{"compound": "diamond cubic Si", "system": "interstitial O neighboring substitutional Se, charge +1, Cs symmetry, atom: the defect's O, with 2 Si as neighbours", "method": "r²SCAN", "on-site force constant (stiffest axis, with all other atoms held) [eV/Å²]": 58.8, "on-site force constant (middle axis, with all other atoms held) [eV/Å²]": 4.05, "on-site force constant (softest axis, with all other atoms held) [eV/Å²]": 1.45}
{"compound": "4H-SiC", "space_group": "#186", "system": "N on the C site neighboring N on the C site, 4H polytype, charge 0, Cs symmetry, atom: the defect's N with the longer distance to its nearest Si, with 4 Si as neighbours", "method": "r²SCAN", "on-site force constant (stiffest axis, with all other atoms held) [eV/Å²]": 23.1, "on-site force constant (middle axis, with all other atoms held) [eV/Å²]": 19.9, "on-site force constant (softest axis, with all other atoms held) [eV/Å²]": 10.8}
{"compound": "wurtzite GaN", "space_group": "P63mc", "system": "F on N's site, charge +2, C3v symmetry, atom: the defect's F, with 4 Ga as neighbours", "method": "r²SCAN", "on-site force constant (stiffest axis, with all other atoms held) [eV/Å²]": 3.80, "on-site force constant (middle axis, with all other atoms held) [eV/Å²]": 3.74, "on-site force constant (softest axis, with all other atoms held) [eV/Å²]": 3.56}
{"compound": "low quartz (SiO2)", "system": "interstitial F neighboring P on the Si site, charge +1, C1 symmetry, atom: the defect's F, with 1 Si as neighbours", "method": "r²SCAN", "on-site force constant (stiffest axis, with all other atoms held) [eV/Å²]": 27.3, "on-site force constant (middle axis, with all other atoms held) [eV/Å²]": 4.99, "on-site force constant (softest axis, with all other atoms held) [eV/Å²]": 3.96}
{"compound": "alpha-Al2O3", "space_group": "R-3c", "system": "interstitial H next to interstitial H, charge 0, Ci symmetry, atom: the other of the defect's two H, with 1 H as neighbours", "method": "r²SCAN", "on-site force constant (stiffest axis, with all other atoms held) [eV/Å²]": 43.9, "on-site force constant (middle axis, with all other atoms held) [eV/Å²]": 5.62, "on-site force constant (softest axis, with all other atoms held) [eV/Å²]": 2.33, "harmonic zero-point energy with H less that with D [meV]": 83}
{"compound": "monoclinic ZrO2", "system": "interstitial H neighboring C on the O site, charge -1, at a 4-fold site of O, C1 symmetry, atom: the defect's C, with 1 H, 4 Zr and 2 O as neighbours", "method": "r²SCAN", "remark": "the structure may be metastable in r2SCAN", "on-site force constant (stiffest axis, with all other atoms held) [eV/Å²]": 43.8, "on-site force constant (middle axis, with all other atoms held) [eV/Å²]": 20.4, "on-site force constant (softest axis, with all other atoms held) [eV/Å²]": 14.1}
{"compound": "ZrHfO4", "space_group": "#7", "system": "interstitial H neighboring a Zr vacancy, polar orthorhombic phase, Hf and Zr in alternate (001) planes, charge -1, C1 symmetry, atom: the defect's H, with 1 O as neighbours", "method": "r²SCAN", "on-site force constant (stiffest axis, with all other atoms held) [eV/Å²]": 43.5, "on-site force constant (middle axis, with all other atoms held) [eV/Å²]": 3.67, "on-site force constant (softest axis, with all other atoms held) [eV/Å²]": 1.11, "harmonic zero-point energy with H less that with D [meV]": 88}
{"compound": "zinc-blende SiGe", "space_group": "F-43m", "system": "Sn on Ge's site next to interstitial H, an ordered alloy, charge -1, C3v symmetry, atom: the defect's H, with 1 Si as neighbours", "method": "r²SCAN", "remark": "the cell may be too small", "on-site force constant (stiffest axis, with all other atoms held) [eV/Å²]": 7.83, "on-site force constant (middle axis, with all other atoms held) [eV/Å²]": 2.31, "on-site force constant (softest axis, with all other atoms held) [eV/Å²]": 2.28, "harmonic zero-point energy with H less that with D [meV]": 54}
{"compound": "beta-Si3N4", "system": "Ti on the Si site neighboring Mg on the Si site, charge -2, C1 symmetry, atom: the defect's Mg, with 4 N as neighbours", "method": "r²SCAN", "on-site force constant (stiffest axis, with all other atoms held) [eV/Å²]": 20.7, "on-site force constant (middle axis, with all other atoms held) [eV/Å²]": 17.5, "on-site force constant (softest axis, with all other atoms held) [eV/Å²]": 15.5}
{"compound": "HfO2", "space_group": "Pca21", "system": "C on O's site next to Ta on Hf's site, charge -1, at a 4-fold site of O, C1 symmetry, atom: the defect's C, with 1 Ta, 3 Hf and 4 O as neighbours", "method": "r²SCAN", "on-site force constant (stiffest axis, with all other atoms held) [eV/Å²]": 35.7, "on-site force constant (middle axis, with all other atoms held) [eV/Å²]": 19.3, "on-site force constant (softest axis, with all other atoms held) [eV/Å²]": 16.2}
{"compound": "h-BN", "system": "interstitial H neighboring a B vacancy, at the measured lattice, charge 0, Cs symmetry, atom: the defect's H, with 1 N as neighbours", "method": "r²SCAN", "on-site force constant (stiffest axis, with all other atoms held) [eV/Å²]": 38.3, "on-site force constant (middle axis, with all other atoms held) [eV/Å²]": 5.13, "on-site force constant (softest axis, with all other atoms held) [eV/Å²]": 0.75, "harmonic zero-point energy with H less that with D [meV]": 85}
{"compound": "β-Ga2O3", "space_group": "C2/m", "system": "Hf on Ga's site next to interstitial H, charge 0, at a 6-fold site of Ga, Cs symmetry, atom: the defect's H, with 2 Ga, 1 Hf and 4 O as neighbours", "method": "r²SCAN", "on-site force constant (stiffest axis, with all other atoms held) [eV/Å²]": 8.43, "on-site force constant (middle axis, with all other atoms held) [eV/Å²]": 5.89, "on-site force constant (softest axis, with all other atoms held) [eV/Å²]": 4.68, "harmonic zero-point energy with H less that with D [meV]": 70}
{"compound": "ZnGaInO4", "space_group": "#10", "system": "O self-interstitial neighboring Al on the Ga site, Ga and Zn ordered in rows, charge +2, C1 symmetry, atom: the defect's Al, with 5 O as neighbours", "method": "r²SCAN", "on-site force constant (stiffest axis, with all other atoms held) [eV/Å²]": 31.2, "on-site force constant (middle axis, with all other atoms held) [eV/Å²]": 22.2, "on-site force constant (softest axis, with all other atoms held) [eV/Å²]": 18.8}